First-principles data

Q: What does DFT-r2SCAN give for Ru₂TiAl (space group #123)?
A: The first-neighbor distance r(Ru–Al) is 2.62 angstrom and the first-neighbor distance r(Ru–Ti) is 2.62 angstrom.

Task: estimate the DFT-r2SCAN result for YbCoGe₂ (space group #63).
Answer: first-neighbor distance r(Co–Ge) 2.25 angstrom and first-neighbor distance r(Yb–Ge) 3.09 angstrom

Task: estimate the r2SCAN+rVV10 result for SnP₂O₃Cl₈ (space group #2).
Answer: first-neighbor distance r(P–O) 1.48 angstrom, first-neighbor distance r(P–Cl) 1.96 angstrom, first-neighbor distance r(Sn–O) 2.13 angstrom and first-neighbor distance r(Sn–Cl) 2.35 angstrom

Task: estimate the DFT-r2SCAN result for YMg₃Pd₄ (space group #123).
Answer: first-neighbor distance r(Mg–Pd) 2.77 angstrom and first-neighbor distance r(Y–Pd) 2.88 angstrom

Q: What does r2SCAN+U+rVV10 give for MnSnOCl2 (space group Cmcm)?
A: The first-neighbor distance r(Sn–O) is 2.20 angstrom, the first-neighbor distance r(Mn–O) is 2.32 angstrom and the first-neighbor distance r(Mn–Cl) is 2.49 angstrom.

Task: estimate the DFT-r2SCAN result for CaLa3Ir8 (space group R3m).
Answer: Ir–Ir nearest-neighbor distance 2.69 angstrom, first-neighbor distance r(La–Ir) 3.12 angstrom and first-neighbor distance r(Ca–Ir) 3.15 angstrom

Q: What does DFT-r2SCAN give for Ga₃Al₂P₃S₃ (space group #25)?
A: The first-neighbor distance r(Al–S) is 2.18 angstrom, the first-neighbor distance r(Ga–S) is 2.32 angstrom and the first-neighbor distance r(Ga–P) is 2.34 angstrom.

Q: What does DFT-r2SCAN give for NaAlH4 (space group Cmcm)?
A: The first-neighbor distance r(Al–H) is 1.62 angstrom and the first-neighbor distance r(Na–H) is 2.25 angstrom.

Q: What does r2SCAN+rVV10 give for BiNpCl₂F₆ (space group #59)?
A: The first-neighbor distance r(Np–F) is 2.03 angstrom, the first-neighbor distance r(Bi–F) is 2.30 angstrom and the first-neighbor distance r(Bi–Cl) is 2.48 angstrom.

Q: What does DFT-r2SCAN give for Tl₂PO₃ (space group #61)?
A: The first-neighbor distance r(P–O) is 1.53 angstrom and the first-neighbor distance r(Tl–O) is 2.51 angstrom.

Q: What does r2SCAN+rVV10 give for C26H34Br2N2 (space group P-1)?
A: The first-neighbor distance r(H–N) is 1.02 angstrom, the first-neighbor distance r(C–H) is 1.08 angstrom, the C–C nearest-neighbor distance is 1.38 angstrom and the first-neighbor distance r(C–Br) is 1.90 angstrom.

Q: What does r2SCAN+rVV10 give for NaSr₃Sb₂H (space group #71)?
A: The first-neighbor distance r(Na–H) is 2.37 angstrom, the first-neighbor distance r(Sr–H) is 2.46 angstrom and the first-neighbor distance r(Sr–Sb) is 3.35 angstrom.

Q: What does DFT-r2SCAN give for Mg₈In₅Sn (space group #82)?
A: The first-neighbor distance r(Mg–In) is 2.86 angstrom and the first-neighbor distance r(Mg–Sn) is 2.89 angstrom.

Q: What does DFT-r2SCAN give for Hf₃Ni₂PtZn₃ (space group #189)?
A: The first-neighbor distance r(Ni–Zn) is 2.53 angstrom, the first-neighbor distance r(Pt–Zn) is 2.56 angstrom and the first-neighbor distance r(Hf–Ni) is 2.71 angstrom.

Q: What does DFT-r2SCAN give for Zr₂CoNi (space group #38)?
A: The first-neighbor distance r(Co–Ni) is 2.65 angstrom, the first-neighbor distance r(Zr–Co) is 2.67 angstrom and the first-neighbor distance r(Zr–Ni) is 2.67 angstrom.

Task: estimate the DFT-r2SCAN result for Ba₃Pd₃Ga (space group #12).
Answer: first-neighbor distance r(Pd–Ga) 2.51 angstrom, Pd–Pd nearest-neighbor distance 2.85 angstrom and first-neighbor distance r(Ba–Pd) 3.10 angstrom

Q: What does DFT-r2SCAN give for Sc₅Co₂Al₄ (space group #55)?
A: The first-neighbor distance r(Sc–Co) is 2.54 angstrom, the first-neighbor distance r(Co–Al) is 2.61 angstrom and the first-neighbor distance r(Sc–Al) is 2.90 angstrom.

Task: estimate the r2SCAN+rVV10 result for calcium monocarboaluminate (Ca₄Al₂(CO₃)(OH)₁₂·5H₂O).
Answer: first-neighbor distance r(H–O) 0.96 angstrom, first-neighbor distance r(C–O) 1.28 angstrom, first-neighbor distance r(Al–O) 1.89 angstrom and first-neighbor distance r(Ca–O) 2.33 angstrom

Q: What does DFT-r2SCAN give for Cu5SnO4(BO3)2 (space group P21/c)?
A: The first-neighbor distance r(B–O) is 1.36 angstrom, the first-neighbor distance r(Cu–O) is 1.87 angstrom and the first-neighbor distance r(Sn–O) is 2.01 angstrom.

Q: What does DFT-r2SCAN give for K2OsO2Cl4 (space group I4/mmm)?
A: The first-neighbor distance r(Os–O) is 1.73 angstrom, the first-neighbor distance r(Os–Cl) is 2.40 angstrom and the first-neighbor distance r(K–Cl) is 3.29 angstrom.

Q: What does DFT-r2SCAN give for Sr₂MgRh₄As₃ (space group #115)?
A: The first-neighbor distance r(Rh–As) is 2.43 angstrom, the first-neighbor distance r(Mg–Rh) is 2.57 angstrom and the first-neighbor distance r(Sr–Rh) is 3.20 angstrom.

Q: What does DFT-r2SCAN give for CoPd₄Pt₃ (space group #12)?
A: The first-neighbor distance r(Co–Pd) is 2.68 angstrom, the first-neighbor distance r(Pd–Pt) is 2.70 angstrom and the Pt–Pt nearest-neighbor distance is 2.73 angstrom.

Q: What does DFT-r2SCAN give for Hf4InC2P (space group P-6m2)?
A: The first-neighbor distance r(Hf–C) is 2.28 angstrom, the first-neighbor distance r(Hf–P) is 2.63 angstrom and the first-neighbor distance r(Hf–In) is 3.12 angstrom.

Task: estimate the r2SCAN+rVV10 result for Pb₂ReF₈ (space group #2).
Answer: first-neighbor distance r(Re–F) 1.95 angstrom and first-neighbor distance r(Pb–F) 2.30 angstrom